Q: What does LAK on r2SCAN geometries give for an O atom (neighbours Ga at 1.87 Å (which has 3 O), In at 2.09 Å (5 O), In at 2.13 Å (6 O); 2.33 Å from the defect) at an O vacancy (charge +1; the missing O was bonded to 2 In and 1 Ga; nearest metals Ga at 1.3 Å, In at 2.3 Å, In at 3.0 Å, Zn at 3.1 Å and Zn at 3.6 Å) in amorphous InGaZnO4 (cooled at 270 K/ps) (remark: not checked against measurements; a learned potential made the glass; it may ionize in a larger cell; this form is never the stable one in HSE06)?
A: The one-third of the trace of the ¹⁷O hyperfine tensor is -60.9 MHz, the smallest-magnitude principal value of the ¹⁷O hyperfine tensor is -53.2 MHz, the ¹⁷O hyperfine principal value (intermediate in magnitude) is -53.5 MHz and the ¹⁷O hyperfine tensor eigenvalue of greatest magnitude is -76.1 MHz.

Q: What does HSE06 on r2SCAN geometries give for an O atom (neighbours Ga at 1.82 Å (which has 4 O), Ga at 1.82 Å (4 O); H at 1.94 Å; 1.94 Å from the defect) with the most spin in its sphere at interstitial H (charge 0; as H on metal; nearest metals Ga at 1.8 Å, Ga at 2.5 Å, Ga at 2.5 Å, Ga at 2.8 Å and Ga at 3.0 Å) in Ga<sub>2</sub>O<sub>3</sub> in the amorphous state (remark: a learned potential made the glass; this form is never the stable one in HSE06)?
A: The one-third of the trace of the ¹⁷O hyperfine tensor is -56.0 MHz, the smallest-magnitude principal value of the ¹⁷O hyperfine tensor is 5.0 MHz, the ¹⁷O hyperfine principal value (intermediate in magnitude) is 6.0 MHz and the ¹⁷O hyperfine tensor eigenvalue of greatest magnitude is -177 MHz.